DFT results

- hydroxylated m-ZrO2(-111), bridging OH coverage 4.5 nm⁻², bis(ethylcyclopentadienyl)ruthenium adsorbed on a full inhibitor layer of 3-hexyne (bound by hexyne + H* → C6H11*; 3.0 per nm²), less one molecule per cell,, in-plane cell area 1.33 nm²: rev-vdW-DF2//r²SCAN+rVV10 (remark: not checked against measurements; the reference layer relaxed to a lower form) molecular adsorption energy (negative if bound) -0.63 eV
- F_O in a-InGaZnO4 (cooling rate 270 K/ps), replacing O that had bonds to Ga (1.84 Å), Zn (1.98 and 2.15 Å) and In (2.20 Å), n-type limit (E_F at CBM), ½F2 and ½O2 reservoirs: DD-PBE0 (remark: a learned potential made the glass; not checked against measurements; one site in one model) formation energy in charge state +1 0.07 eV, formation energy in charge state -1 0.08 eV